DFT results

Cl2 adsorbed on Si0.5Ge0.5(100)-(2×1), with one H on each dimer atom, coverage 0.82 per nm², reacted: split into Cl (on Ge) and Cl (on Si), 1 Cl-Cl bond opened by RPBE-D3//r2SCAN+rVV10 (remark: not checked against measurements; one random arrangement of the alloy; other products may be lower) => E$_{ads}$ for reactive adsorption from the gas phase (negative if exothermic) -3.24 eV
vacancy-compensated Gd-doped Pca2₁ Hf$_{0.5}$Zr$_{0.5}$O$_2$, Gd on 6.25% of cation sites and vacancies on 1.56% of O sites, film orientation (111), biaxial strain +2%, one Hf$_{15}$Zr$_{15}$Gd$_2$O$_{63}$ SQS, switching path: uniform, via Pbcm, oxygen through the cation planes by r2SCAN+rVV10 (remark: 4f levels left out) => V/N$_{cation}$ at the transition state 34.17 Å3, calculated VBM–CBM gap (at the transition state) 3.9 eV